Computed values

Formula	Space group	System	Functional	Calculated band gap E$_g$ [eV]
Zn$_3$Pt	#59	(100) surface, d$_{slab}$ = 8.7 Å	HSE06	0.00
AlCu$_4$WTi$_2$	#11	(100) surface, d$_{slab}$ = 11.6 Å	HSE06	0.00